hexagonal GePt₂Y (P6₃/mmc, No. 194) was studied in DFT-r2SCAN, where its density of states N(E) averaged over approximately EF ± 0.4 eV equals 0.366 states/eV per atom.
a tetragonal Al₄Fe₅W(101) slab (P4/mmm, No. 123) (11.3 Å film) was studied in DFT-r2SCAN, where its surface energy equals 2.12 J/m².
Within DFT-r2SCAN, the neutral H interstitial (Hᵢ) in monoclinic Cu₄Hf₃Si₄ (C2/m, No. 12) (33-atom cell) is found to have a density of states N(E) averaged over approximately EF ± 0.4 eV of 0.360 states/eV per atom.
a rhombohedral BaNiPdZn(11-20) slab (R3m, No. 160) (6.5 Å film) was studied in DFT-HSE06, where its density of states N(E) averaged over approximately EF ± 0.2 eV equals 0.469 states/eV per atom.